According to DFT (PBEsol), AlGaPAs (I-4m2) (remark: doubtful: the cell and its end members may not have kept one structure) has a ΔE_mix vs. P4/mmm Al2PAs and P4/mmm Ga2PAs of 10.06 meV/atom.